DFT-LDA run on Bi2RuAlO6 (C2/m) (remark: doubtful) finished: largest spin moment on one atom = 0.000 μB
PBE+U run on Rb2InVF6 (P-1) finished: largest spin moment on one atom = 1.900 μB